Computed values

* Mg3CdO4 (magnesium cadmium oxide) in Pmn21, mercury atom occupying a cadmium lattice site, 1 in every 4 substituted: LDA (remark: doubtful: it includes the strain energy of another functional's geometry) substitution energy 1.46 eV
* intermetallic RhZnSn in F-43m, nickel atom occupying a zinc lattice site, 1 in every 8 substituted: r2SCAN+rVV10 substitution energy 0.85 eV